Computed values

* ZrAl4C4 (P-3m1): G0W0 from r²SCAN inelastic lifetime τ of 2 eV electrons in the G0W0 approximation 9.3 fs, hot-electron inelastic mean free path at 2 eV calculated with G0W0 6.5 nm, hot-electron inelastic mean free path at 5 eV calculated with G0W0 2.3 nm, hot-hole lifetime at 2 eV (G0W0) 5.8 fs, hot-hole inelastic mean free path λ_h at 2 eV from one-shot GW 2.5 nm
* cobalt(II) telluride (P6_3/mmc): G0W0 from r²SCAN inelastic lifetime τ of 2 eV electrons in the G0W0 approximation 3.3 fs, hot-electron inelastic mean free path at 2 eV calculated with G0W0 1.2 nm, hot-electron inelastic mean free path at 5 eV calculated with G0W0 2.0 nm, hot-hole lifetime at 2 eV (G0W0) 3.2 fs, hot-hole inelastic mean free path λ_h at 2 eV from one-shot GW 0.47 nm
* titanium monosulfide (P-6m2): G0W0 from r²SCAN inelastic lifetime τ of 2 eV electrons in the G0W0 approximation 5.4 fs, hot-electron inelastic mean free path at 2 eV calculated with G0W0 1.4 nm, hot-electron inelastic mean free path at 5 eV calculated with G0W0 0.6 nm, hot-hole lifetime at 2 eV (G0W0) 3.6 fs, hot-hole inelastic mean free path λ_h at 2 eV from one-shot GW 1.54 nm
* Pt3Au (Pm-3m): G0W0 from r²SCAN inelastic lifetime τ of 2 eV electrons in the G0W0 approximation 5.8 fs, hot-electron inelastic mean free path at 2 eV calculated with G0W0 5.8 nm, hot-electron inelastic mean free path at 5 eV calculated with G0W0 3.06 nm, hot-hole lifetime at 2 eV (G0W0) 2.3 fs, hot-hole inelastic mean free path λ_h at 2 eV from one-shot GW 1.1 nm
* HfZrMo2 (Fm-3m): G0W0 from r²SCAN inelastic lifetime τ of 2 eV electrons in the G0W0 approximation 7.0 fs, hot-electron inelastic mean free path at 2 eV calculated with G0W0 4.4 nm, hot-electron inelastic mean free path at 5 eV calculated with G0W0 1.1 nm, hot-hole lifetime at 2 eV (G0W0) 2.4 fs, hot-hole inelastic mean free path λ_h at 2 eV from one-shot GW 0.9 nm
* Ta3SiN4 (Pm-3m): G0W0 from r²SCAN inelastic lifetime τ of 2 eV electrons in the G0W0 approximation 3.9 fs, hot-electron inelastic mean free path at 2 eV calculated with G0W0 1.94 nm, hot-electron inelastic mean free path at 5 eV calculated with G0W0 1.2 nm, hot-hole lifetime at 2 eV (G0W0) 5.9 fs, hot-hole inelastic mean free path λ_h at 2 eV from one-shot GW 5.8 nm
* ZrGeSi (Cmcm): G0W0 from r²SCAN inelastic lifetime τ of 2 eV electrons in the G0W0 approximation 13.6 fs, hot-electron inelastic mean free path at 2 eV calculated with G0W0 7.9 nm, hot-electron inelastic mean free path at 5 eV calculated with G0W0 1.2 nm, hot-hole lifetime at 2 eV (G0W0) 16.7 fs, hot-hole inelastic mean free path λ_h at 2 eV from one-shot GW 7.9 nm
* Ti2S (Pnnm): G0W0 from r²SCAN inelastic lifetime τ of 2 eV electrons in the G0W0 approximation 5.7 fs, hot-electron inelastic mean free path at 2 eV calculated with G0W0 0.9 nm, hot-electron inelastic mean free path at 5 eV calculated with G0W0 0.3 nm, hot-hole lifetime at 2 eV (G0W0) 3.6 fs, hot-hole inelastic mean free path λ_h at 2 eV from one-shot GW 0.5 nm
* In5Bi2Te (I4/mcm), start: r²SCAN: G0W0 from r²SCAN inelastic lifetime τ of 2 eV electrons in the G0W0 approximation 12.6 fs, hot-electron inelastic mean free path at 2 eV calculated with G0W0 8.5 nm, hot-hole lifetime at 2 eV (G0W0) 5.6 fs, hot-hole inelastic mean free path λ_h at 2 eV from one-shot GW 3.4 nm, hot-electron inelastic mean free path at 5 eV calculated with G0W0 1.4 nm
* HfTa3C4 (Pm-3m): G0W0 from r²SCAN inelastic lifetime τ of 2 eV electrons in the G0W0 approximation 10.2 fs, hot-electron inelastic mean free path at 2 eV calculated with G0W0 7.6 nm, hot-electron inelastic mean free path at 5 eV calculated with G0W0 1.4 nm, hot-hole lifetime at 2 eV (G0W0) 14.7 fs, hot-hole inelastic mean free path λ_h at 2 eV from one-shot GW 10.6 nm
* Sc4SiN3 (P6_3/mmc): G0W0 from r²SCAN inelastic lifetime τ of 2 eV electrons in the G0W0 approximation 6.3 fs, hot-electron inelastic mean free path at 2 eV calculated with G0W0 1.9 nm, hot-electron inelastic mean free path at 5 eV calculated with G0W0 0.4 nm, hot-hole lifetime at 2 eV (G0W0) 15.4 fs, hot-hole inelastic mean free path λ_h at 2 eV from one-shot GW 3.5 nm
* Ca3Au (Pm-3m), start: r²SCAN: G0W0 from r²SCAN inelastic lifetime τ of 2 eV electrons in the G0W0 approximation 3.4 fs, hot-electron inelastic mean free path at 2 eV calculated with G0W0 0.8 nm, hot-hole lifetime at 2 eV (G0W0) 1.5 fs, hot-hole inelastic mean free path λ_h at 2 eV from one-shot GW 0.6 nm, hot-electron inelastic mean free path at 5 eV calculated with G0W0 0.2 nm